Compound & Space group & Case & Method & Remark & Result \\
\hline
Cu in an interstitial site at the (11$\bar{2}$1) twin boundary of WC-structured TaN & - & one segregated atom for every 0.66 nm² of boundary & RPBE & not checked against measurements & E$_{seg}$ at the most stable site, relative to a bulk TaN interstitial site (negative = bound) -3.77 eV \\
clean rutile TiO$_2$ (110) surface & - & ordered monolayer of the sulfonic acid C6H6O3S (R-SO3H → RSO3* + H*, R = phenyl, H* on a surface anion) & BEEF-vdW on rev-vdW-DF2 geometries & not checked against measurements; sensitive to the slab's thickness; a small difference, which magnifies errors; at one density or more, not every molecule is bonded to the surface; at one density or more, protons moved, so the layer isn't quite the equation's product & differential reaction energy per molecule from 3.49 to 5.23 molecules/nm² (negative = favorable) -0.8 eV \\
GaAlAs$_2$ (space group P-4m2) in which Be replaces 6.25% of the Ga atoms (6.8×10²⁰ cm⁻³) & - & ordered alloy, neutral dopants in a periodic supercell, undoped r2SCAN lattice parameters, without SOC & TASK on r2SCAN geometries & not checked against measurements & undoped-host Γ-valley offset E$_Γ$ − E$_c$ 0.160 eV; change from undoped to doped in the band-edge-referenced energy of the conduction valley at k = 0 0.004 eV; energy of the conduction valley at 0.94 of the way from Γ to M relative to the band edge in the undoped host 0.352 eV; Δ energy of the conduction valley 0.94 of the way from Γ to M above the CBM, doped vs. undoped -0.007 eV \\
(Y, Mo)-codoped t-HfO$_2$ (P42/nmc) with dopants on 12.5% and 6.25% of cation sites, respectively & - & cell and ions relaxed to zero stress, single Hf$_{26}$Y$_4$Mo$_2$O$_{64}$ SQS cell & HSE06 on r2SCAN+rVV10 geometries & not checked against measurements; the tetragonal cell is distorted, and is tetragonal only on average & E$_{HOMO}$ − E$_{HOMO}$(polar Pca2_1 phase), anion-aligned -0.07 eV; CBM position referenced to the CBM of the polar Pca21 phase, using anion alignment 0.53 eV \\
amorphous phase of In-Ga-Zn-O with 3:1:1 cation stoichiometry & - & In atom (bonded to 6 O; 3.09 Å from the defect) at an O vacancy with one H 3.4 Å away (charge -1; as H on metal; the missing O was bonded to 2 In, 1 Ga and 1 Zn; the metals nearest to the vacant site are In at 1.9 Å, In at 1.9 Å, In at 2.5 Å, Zn at 2.5 Å and Ga at 3.3 Å) & r²SCAN & such values missed their lab check, which had only other elements; a learned potential made the glass; metals trap two of the electrons, and in HSE06 such forms are almost never as stable as charge +1 & QCC C_Q for In-115 279 MHz; quadrupolar asymmetry 0.56 \\
zircon-type ZrSiO$_4$ & - & Br interstitial defect, in the lowest-energy configuration along its migration path & HSE06 & a rival form or path lies close; not checked against measurements & lowest of the three principal elastic dipole components, charge +1, Fermi level pinned to the VBM (positive = lattice dilation) 9.6 eV; intermediate principal double-force moment of the defect (elastic dipole, positive = expansive), charge +1, Fermi level at the top of the valence band 25.6 eV; maximum principal elastic dipole, charge +1, E$_F$ − E$_{VBM}$ = 0 (positive for expansion) 26.9 eV \\
Si-O hydrolysis of SiF$_3$-OHf(OH)$_3$ (Hf silicate cluster) aided by H$_3$PO$_4$(aq) & - & associative attack at 1 molar etchant, with 3 more water molecules included explicitly & ωB97M-V/SMD//B3LYP-D4 & this method missed its lab check; the metal has fewer neighbors than in many solids, so may react far more easily than its film; the metal may hold too few waters; forms with a further bridge, which can be much lower, were left out & electronic part (gas phase) of the Gibbs activation barrier at 25 °C 0.3 kJ mol⁻¹; contribution of implicit solvation to the free energy of activation at 25 °C 48.6 kJ mol⁻¹; zero-point component ΔE$_{ZPE}$ of the Gibbs activation energy at 25 °C -3.6 kJ mol⁻¹; thermal enthalpy component of the free energy barrier at 25 °C -5.1 kJ mol⁻¹; -TΔS term in the Gibbs free energy barrier at 25 °C 11.3 kJ mol⁻¹ \\
clean Si(111)-2x2, adatom model & - & reaction Al(CH3)3(g) → Al(CH3)2* + CH3* (dissociative adsorption; Al(CH3)2 goes to the Si rest atom and CH3 to the Si adatom) at an adatom and the nearest rest atom (bare Si and bare Si), surface supercell of 1.54 nm² & transition-state theory on r2SCAN+rVV10 & this method missed its lab check on barriers & log10 of the surface reaction rate constant in s⁻¹, starting from the adsorbed state, at 400 °C 11.1; log10 of the surface reaction rate constant in s⁻¹, starting from the adsorbed state, at 600 °C 11.5; log10 of the surface reaction rate constant in s⁻¹, starting from the adsorbed state, at 800 °C 11.7; log10 of the surface reaction rate constant in s⁻¹, starting from the adsorbed state, at 1000 °C 11.9 \\
CoSi$_2$ & - & B-steps, running along a close-packed direction with triangular microfacets, on the (111) surface, fluorite structure, unreconstructed, single-layer step & LDA on rescaled PBEsol geometries & not checked against measurements; not resolved from the numerical error & step-step interaction coefficient A (energy per unit length A/w², terrace width w) 375 meV Å \\
thermal ALD of W on W(110) from WH2Cp2, then O2, then NH3 & - & doses: 10 Pa for 2 s then 100 Pa for 10 s then 100 Pa for 10 s, with 5 s purges & a mean-field microkinetic model on rev-vdW-DF2 (worse than guessing on published processes) & this model missed its lab check; the precursor already loosens a ligand as it lands; the model has no sink for the precursor's carbon, so any that stays limits growth; no sign that the precursor is stable; saturation is unsure, as dense layers rebuild the surface; rests on which adsorbates are assumed to crowd each other; the precursor may go on decomposing, so the real window may end far lower; the film may be impure & upper temperature limit of the ALD window (scanned from 50 to 400 °C) 400 °C \\
amorphous In-Zn-O with In:Zn = 1:1 & - & O atom (bonded to 1 In and 2 Zn; 2.52 Å from the defect) at an O vacancy with one H 2.0 Å away (charge -1; as H on metal; the missing O was bonded to 1 In and 3 Zn; the metals nearest to the vacant site are In at 1.6 Å, Zn at 1.9 Å, Zn at 2.1 Å, Zn at 2.6 Å and Zn at 3.3 Å) & LAK on r2SCAN geometries & such values missed their lab check; a learned potential made the glass; it may ionize in a larger cell; metals trap two of the electrons, and in HSE06 such forms are almost never as stable as charge +1 & ¹⁷O quadrupole coupling constant (C_Q) 4.23 MHz \\
amorphous Ta$_3$N$_5$ with one added Mg atom & - & total charge +2, E$_F$ halfway between the band edges, sample mean over cells with the metal at each cell's lowest-energy site & DD-PBE0 on r2SCAN geometries & not checked against measurements; a learned potential made the glass; the glass settled further in some cells & dissolution energy with respect to a free Mg atom -4.87 eV \\
amorphous BN (sp²-bonded) containing one interstitial Ir atom & - & 0 charge state, average over supercells & PBEsol on r2SCAN geometries & not checked against measurements; the glass is a bond-switching model; the guest binds to a flaw of the glass in some cells; the glass settles at the lowest site, which raises the barrier; a lower path may be missing & barrier to diffuse 10 Å from its lowest-energy site 2.79 eV \\
bare Ta(110) slab & - & surface Ta atom (bonded to 10 Ta, and to 3 C of the adsorbate; 0.1 Å below the adsorbate-free surface's top heavy atom) beside reacted hexafluorobutadiene (split into 4 × F (on Ta) and C4F2 (on Ta)), θ = 0.81 nm⁻² & r2SCAN ΔSCF on r2SCAN+rVV10 geometries & its lab check passed, but had no case like this; other products may be lower & BE(Ta 4f7/2) relative to the Fermi edge with single-line experimental calibration 21.95 eV; ΔBE(Ta 4f7/2) vs. the substrate peak 0.39 eV; Ta 4f7/2 XPS shift due to initial-state effects, measured from the substrate's own peak 0.33 eV; final-state (screening) contribution to the Ta 4f7/2 binding energy shift from the substrate line 0.06 eV \\
h-BN & P6$_3$/mmc & defect pair of a N-on-B antisite defect and Be on the B site, at the measured lattice, charge 0, spin 1/2, about Cs symmetry, nucleus: B with 3 N at 1.43 to 1.46 Å, 2.48 Å from the atom with the most spin & r2SCAN on HSE06 geometries & in a test radical the isotropic part was over 25% off the all-electron value & isotropic ¹¹B hyperfine coupling constant -2.85 MHz; dipolar hyperfine coupling T of ¹¹B (A∥ = a$_{iso}$ + 2T) -1.70 MHz \\
amorphous Al2O3 with 7.2 F per nm² & - & etch step *AlF2 + *O + HF(g) + H2O(g) → *AlF2-F + *O-H + H2O(g), where F is shared with Al (HF splitting its H-F bond over AlF2 and O, with H2O as the proton's relay), at a site with one Al that starts bonded to F at 1.65, F at 1.72, O at 1.79 and O at 1.82 Å, 1.11 nm² cell & HSE06-D3(BJ)//r2SCAN+rVV10 & one patch of a glass that a learned potential made; one site of one small amorphous model; the surface is metastable, as it has a lower form & calculated E$_{gap}$ (thin slab, incl. surface states, before reaction) 5.53 eV; vacuum-aligned HOMO level of the starting slab -9.30 eV; energy of the lowest unoccupied state of the initial slab, referenced to vacuum -3.77 eV \\
slab model of the monoclinic HfO$_2$ ($\bar{1}$11) surface (P21/c, free-standing, 6 cation layers) & - & adsorbate 2 H$_2$O on each face, 2 Al on Hf site(s) and 1 O vacancy per 44 Å² surface cell, dopants in the outermost cation layer & one-shot HSE06 on r2SCAN+rVV10 orbitals and geometries & the same calculation in r2SCAN+rVV10 missed its lab check; includes a lasting rearrangement of the host & ΔE$_{seg}$ vs. mid-slab site (< 0 if segregation is favored) -1.091 eV per Al \\
(10$\bar{1}$0) surface of LaCl$_3$ & - & reaction La* + 3 Cl* + PEt3(g) → La vacancy + LaCl3(PEt3)(g) at a top La atom (originally bonded to 8 Cl), cell area 1.96 nm² & ωB97M-V//r2SCAN+rVV10 & not checked against measurements & ΔE$_{rxn}$ per atom removed (overall reaction) 4.08 eV \\
1/4 ML C on Cu(111) & - & - & r2SCAN+rVV10 & the added element's arrangement is assumed & workfunction 5.76 eV \\
cubic ordered Ga$_{0.25}$Al$_{0.75}$P & P$\bar{4}$3m & Ir on the Al site, ordered alloy & HSE06 & - & Ir–P nearest-neighbour bond length for charge -2 2.30 Å; displacement of Ir from the lattice site in charge state -2 0.15 Å \\
(101) surface of α-cristobalite SiO$_2$ with 4.9 Q³ silanols per nm² & - & reaction O-H* + GeH4 → O-GeH3* + H2 (first ligand exchange), simulation cell of area 1.63 nm² & r2SCAN+rVV10 & - & slab HOMO energy vs. vacuum after reaction (any gas-phase product removed) -7.93 eV; vacuum-referenced LUMO level of the slab after the step and desorption of any gaseous product -1.46 eV; change in slab dipole per cell along the outward normal from before to after the step, once any volatile product has left 0.20 e Å \\
reaction Mo(N(CH3)2)4* + H* → Mo(N(CH3)2)3* + HN(CH3)2* on Si-terminated hexagonal MoSi2(10-11) & - & - & harmonic transition-state theory on RPBE//rev-vdW-DF2 & only an estimate, as no saddle converged; further bonds break past the saddle & log10 of the forward rate constant in site⁻¹ s⁻¹ at 200 °C and unit coverages 5.9; log10 of the forward rate constant in site⁻¹ s⁻¹ at 300 °C and unit coverages 7.5; log10 of the forward rate constant in site⁻¹ s⁻¹ at 400 °C and unit coverages 8.7; log₁₀(k_−1/s⁻¹), reverse step, per site with θ = 1 for each reacting adsorbate, T = 300 °C -6.3 \\
amorphous In2O3 & - & one H2 molecule, at one cell's bottleneck, in a ring of 3 In and 3 O atoms, centred 1.81 Å from the nearest atom of the undisturbed glass, closest contact H to O 1.71 Å & rev-vdW-DF2 on r2SCAN+rVV10 geometries & not checked against measurements; a learned potential made the glass; for the intact gas, which may also react with the glass; the barrier is only a lower bound for its path & activation energy for permeation, from the gas phase to the top of the easiest path through the glass 2.43 eV; diffusion barrier (highest point on the lowest-barrier path through the glass, relative to the lowest-energy site) 1.82 eV \\
reaction MoH2Cp2* → MoH2(Cp)* + (Cp)* on Mo(110) precovered with 1.1 (Cp) per nm² & - & A = 1.75 nm² & rev-vdW-DF2 & this method missed its lab check on clean surfaces' barriers; the clean surface was searched harder than the layer & ΔE$_{TS}$ relative to the clean surface (gas-phase reference for both) 0.20 eV \\